Simulation summary

Crystal & System & Method & Site spin magnetisation (Voronoi-cell integration) [electrons] \\
\hline
elemental silicon (Si) & C-B pair (C$_{\mathrm{i}}$–B$_{\mathrm{Si}}$), charge 0, spin 1/2, about C2v symmetry, nucleus: Si with 1 B at 2.04 Å and 3 Si at 2.34 to 2.39 Å, 2.97 Å from the atom with the most spin, mean of 2 alike & r²SCAN on HSE06 geometries & 0.060 \\